PBEsol + a Boltzmann-Landauer line model predicts that a polycrystalline fcc silver wire with 1 nm of insulating liner (trench twice as deep as wide, 295 K, diffuse walls, no grain boundaries) (remark: not checked against measurements; some of the line model's inputs missed their lab checks) has a linear resistance (R per unit length) of the line in a 12 nm wide trench of 320 Ω/μm. PBEsol + a Boltzmann-Landauer line model predicts that a polycrystalline C54 TiSi2 interconnect line with a 2 nm nonconducting liner (trench twice as deep as wide, 295 K, diffuse walls, grains as long as the conductor is wide) (remark: not checked against measurements; some of the line model's inputs missed their lab checks) has a linear resistance (R per unit length) of the line in a 10 nm wide trench of 5410 Ω/μm, a linear resistance (R per unit length) of the line in a 15 nm wide trench of 1200 Ω/μm, a linear resistance (R per unit length) of the line in a 20 nm wide trench of 474 Ω/μm and a linear resistance (R per unit length) of the line in a 50 nm wide trench of 37.5 Ω/μm. PBEsol + spin-orbit coupling + a Boltzmann-Landauer line model predicts that a polycrystalline fcc gold wire with 0.5 nm of insulating liner (trench AR 2, 295 K, non-specular walls, grains one line-width long) (remark: not checked against measurements; some of the line model's inputs missed their lab checks; the grain boundaries' resistance may not be converged; the grain boundaries' resistance may depend on the cell) has a linear resistance (R per unit length) of the line in a 8 nm wide trench of 1400 Ω/μm, a linear resistance (R per unit length) of the line in a 10 nm wide trench of 712 Ω/μm, a linear resistance (R per unit length) of the line in a 15 nm wide trench of 219 Ω/μm, a linear resistance (R per unit length) of the line in a 20 nm wide trench of 98.7 Ω/μm and a linear resistance (R per unit length) of the line in a 50 nm wide trench of 9.29 Ω/μm. LAK + a Boltzmann-Landauer line model gives a polycrystalline fcc aluminum wire with 2 nm of insulating liner (trench AR 2, 295 K, non-specular walls, grains one line-width long) (remark: not checked against measurements; some of the line model's inputs missed their lab checks) a linear resistance (R per unit length) of the line in a 10 nm wide trench of 1350 Ω/μm, a linear resistance (R per unit length) of the line in a 15 nm wide trench of 297 Ω/μm, a linear resistance (R per unit length) of the line in a 20 nm wide trench of 115 Ω/μm and a linear resistance (R per unit length) of the line in a 50 nm wide trench of 8.51 Ω/μm.